We ran MACE-MPA-0 (machine-learned potential) on rhombohedral NiZrO3 (#148) and found that its compression modulus is 151 GPa.